Simulation summary

| crystal | space group | system | functional | remark | result |
|---|---|---|---|---|---|
| the reaction CH2N* → CH2* + N* on Si-terminated C54-TiSi2(111) | - | - | RPBE//rev-vdW-DF2 | - | barrier height from the adsorbed reactant to the transition state 1.00 eV |
| In-Zn-O in the amorphous phase (In:Zn at. ratio 1:1) | - | O vacancy (charge +1; the missing O was bonded to 4 In; nearest metals In at 1.9 Å, In at 2.2 Å, In at 2.7 Å, In at 2.7 Å and Zn at 3.1 Å) | DFT-HSE06 | not checked against measurements; a learned potential made the glass; it may ionize in a larger cell | energy relative to the average of the two neighboring charge states (positive if this form is never stable) 0.26 eV |
| Al(111) slab, initially bare, with H surface coverage of 1.2 atoms per square nanometre | - | 0.83 nm^2 surface supercell | r²SCAN+rVV10 | - | mean q_Bader of added H (fcc hollow, bonded to 3 Al) -1.00 e; average H-Al bond length for added H at an fcc hollow site bonded to 3 Al 1.904 Å |
| a-HfO2 (6.7 OH/nm²) | - | reaction O-H* + HfCl4 → O-HfCl3* + HCl at a full inhibitor layer of iodoethane (bound by EtI → C2H5* + I*; 1.7 per nm²), less one molecule per cell,, A = 1.19 nm², P = 10 Pa | transition-state theory on optB88-vdW//r²SCAN+rVV10 | not checked against measurements; one patch of a glass that a learned potential made; with estimated vibrations | log10(r_net / s⁻¹) per site at 150 °C, competing reactions neglected -3.9; log10(r_net / s⁻¹) per site at 250 °C, competing reactions neglected -0.7; log10(r_net / s⁻¹) per site at 350 °C, competing reactions neglected 1.5 |
| non-crystalline InGaZnO4 | - | In atom (bonded to 6 O at 2.08 to 2.58 Å), defect-free quenched configuration #3 | LAK on r²SCAN geometries | such values missed their lab check, which had only other elements; a learned potential made the glass | indium-115 quadrupolar coupling C_Q 396 MHz |
| Ir | Fm-3m, cubic | free-standing (100) nanofilm (thickness 0.77 nm), thickness: 4 atomic layers, top-side adsorbate: ordered N at 6.7 atoms/nm², temperature: 300 K, transport direction: [011] | PBEsol on rescaled r²SCAN geometries | not checked against measurements | ballistic conductance per unit width 11.5 G₀/nm; conductance per unit cross-section in the ballistic limit 1.16 ×10¹⁵ S/m²; conductance per unit cross section relative to bulk in the ballistic limit 0.568; electrical conductivity normalized to the bulk value for the same constant relaxation time 0.392; ballistic conductance normalised by that of the bare film for the same transport direction 0.517 |
| gaseous WH2⁻ | - | sextet, anion of: tungsten dihydride | ωB97M-V//ωB97X-D3(BJ) | - | electronic energy of the quartet relative to the sextet 0.15 eV |
| 4H-SiC | P6_3mc, hexagonal | complex formed by substitutional chlorine on the carbon site and a carbon vacancy, 4H polytype, charge +2, spin 1/2, on the quasi-cubic site of C and the quasi-cubic site of C, about C1 symmetry, nucleus: C with 4 Si at 1.88 to 2.01 Å, 4.62 Å from the atom with the most spin | r²SCAN on HSE06 geometries | in a test radical the isotropic part was over 25% off the all-electron value | ¹³C Fermi contact term a 46.1 MHz; axial component b of the carbon-13 hyperfine tensor (A∥ = a + 2b) 5.42 MHz |
| Mo(CH2CHCH2)(CO) adsorbed on Mo(110) | - | - | optB88-vdW//rev-vdW-DF2 | the same calculation in rev-vdW-DF2 missed its lab check | E_f (vs. Mo(s), CH4(g), H2O(g), H2(g)) 2.54 eV |
| surface reaction SiIN(C(CH3)(NCH(CH3)2))(CH(CH3)2)(ads) → iPr-amd(ads) + SiI(ads) on CoSi2(111) with Si termination | - | iPr-amd: N,N'-diisopropylacetamidinate | r²SCAN+rVV10//rev-vdW-DF2 | not checked against measurements | ΔE_rxn (species adsorbed separately) -0.30 eV |
| removal of one neutral chlorine atom from gaseous HfCl2⁻ to leave HfCl⁻ | - | - | ωB97M-V//ωB97X-D3(BJ) | not checked against measurements | dissociation energy D_0 6.19 eV |
| amorphous SiO2 with 4.1 OH per nm² | - | reaction O-H* + Ru(C6H6)(chd) → O-Ru(C6H6)(chd·H)* (Ru(C6H6)(chd) = (benzene)(1,3-cyclohexadiene)ruthenium) at a full inhibitor layer of bis(dimethylamino)dimethylsilane (bound by SiMe2(NMe2)2 + H* → SiC4H12N* + C2H7N; 2.1 per nm²), 1.45 nm² cell | optB88-vdW//r²SCAN+rVV10 | not checked against measurements; one patch of a glass that a learned potential made; the slab has a lower form | E_TS relative to the separated reactants 1.14 eV; barrier height measured from the adsorbed state 2.17 eV; transition-state energy difference between the inhibited and uninhibited surfaces (inhibited − uninhibited, each at its best site) 1.66 eV; reaction energy with the products still adsorbed, referenced to the separated reactants 0.30 eV |
| Al(CH3)3 adsorbed on the Ru (10-11) facet | - | - | detailed balance with unit sticking on rev-vdW-DF2 | this method missed its lab check on binding energies; some starts fell apart, so it may be short-lived | log10 of the desorption rate constant in s⁻¹ at 200 °C -5.9; log10 of the desorption rate constant in s⁻¹ at 300 °C -1.7; log10 of the desorption rate constant in s⁻¹ at 400 °C 1.2 |
| Ta | Im-3m, cubic | substitutional tungsten | DFT-PBEsol | this method missed its lab check | Ω_rel -2.3 Å³; dE_f/dε for biaxial strain in the (110) plane, tension positive 29 meV/%; strain derivative of the defect formation energy under uniaxial tension along [100] 8 meV/% |
| dissociative electron ionisation of an isolated ZrClBr3 molecule giving neutral ZrClBr2, Br⁺ and 2 outgoing electrons | - | - | B2GP-PLYP-D3(BJ)//ωB97X-D3(BJ) | not checked against measurements | thermodynamic energy threshold E_thr at 0 K 15.99 eV |
| amorphous In2O3 | - | In atom (bonded to 5 O; 3.46 Å from the defect) at an O vacancy holding two H (charge +2; as one H on metal and a hydroxyl; the missing O was bonded to 4 In; nearest metals In at 2.0 Å, In at 2.1 Å, In at 2.7 Å, In at 2.8 Å and In at 3.8 Å) | DFT-r2SCAN | not checked against measurements; a learned potential made the glass; without the cell's charged background, about 0.2 eV higher per unit of positive charge; with the core hole its sign may differ | ΔE_B(In 1s, initial state) with respect to the pristine-film In average 0.28 eV; initial-state contribution to the In 1s binding energy shift, referenced to the same atom with no defect present 0.15 eV |
| the gas-phase dissociation RhCp(CO)2 → RhCp(CO) + CO | - | - | ωB97M-V//ωB97X-D3(BJ) | not checked against measurements; far from the other functionals; a ground state's spin is unsure | bond dissociation energy D_0 2.13 eV |
| α-Al2O3 | - | substitutional silicon on the oxygen site, orientationally averaged, 1×10²⁰ cm⁻³ defects in the +4 charge state, Si displaced on relaxation into an interstitial–vacancy-like pair, without phonon–carrier scattering | HSE06 (partly with r²SCAN force constants) + T-matrix and Boltzmann transport | the same calculation in r2SCAN missed its lab check on dopants that give free carriers; the defect's scattering is probably a little low | κ_L (300 K, boundary MFP 20 nm) 9.07 W m⁻¹ K⁻¹; κ_L (300 K, boundary MFP 100 nm) 13.4 W m⁻¹ K⁻¹; κ_L (300 K, boundary MFP 1000 nm) 19.5 W m⁻¹ K⁻¹ |
| a free-standing (100) film of 8 cation layers cut from polar orthorhombic (Pca21) ZrO2 | - | polar axis c, with 2 × (O replaced by 2 F) on each face per 26 Å² cell | PBEsol on r²SCAN+rVV10 geometries | not checked against measurements | specific surface energy (mean of both faces, relative to the crystal and free HF and H2O at 0 K) -1.0 J/m^2; ΔE vs. bulk m-phase (P21/c) and free HF and H2O at 0 K -156.0 meV per cation; E_rel of the parent crystal (reference: bulk monoclinic P21/c) 52.3 meV per cation; ΔE_rxn per O exchanged for 2 F (clean-slab reference, HF consumed, H2O formed, negative if favored) -2.008 eV; magnitude of the vacuum-level step across the film 0.00 eV |
| single interstitial Ru atom in a-Si4O5N2 | - | q = +1, mean over supercells | DFT-r2SCAN | not checked against measurements; a learned potential made the glass | E_m (10 Å, from lowest-energy site) 2.13 eV |
| CCHCHCC adsorbed on the Cu (111) facet | - | - | r²SCAN+rVV10//rev-vdW-DF2 | the same calculation in rev-vdW-DF2 missed its lab check | ΔE_f [CH4(g)/H2(g) reference] 8.92 eV |
| In-Ga-O in the amorphous phase (In:Ga at. ratio 1:5) | - | Ga atom (with a share of the trapped electrons; neighbours O at 1.88, 1.91 and 2.07 Å; nearest metal In at 2.81 Å; 1.28 Å from the defect) at an O vacancy (charge 0; the missing O was bonded to 1 In and 3 Ga; nearest metals Ga at 1.3 Å, In at 2.2 Å, Ga at 2.4 Å, Ga at 3.0 Å and In at 3.5 Å) | r²SCAN ΔSCF | not checked against measurements; a learned potential made the glass | gallium 2p core-level binding energy minus its mean value in the film without defects -0.49 eV |
| gas-phase dissociative ionization e⁻ + AsH2Et → AsHEt⁺ + H + 2 e⁻ | - | - | r²SCAN-D4//ωB97X-D3(BJ) | not checked against measurements | thermodynamic energy threshold E_thr at 0 K 10.99 eV |
| gaseous GeMe3F | - | - | PBE0-D3(BJ) | - | μ 2.69 D; highest occupied molecular orbital (HOMO) energy -8.43 eV; calculated HOMO-LUMO energy gap 8.08 eV; ZPE correction to the electronic energy 294.0 kJ mol⁻¹; standard entropy S° at 298 K 372 J/(mol K); harmonic vibrational frequency of the most intense IR band 845 cm-1 |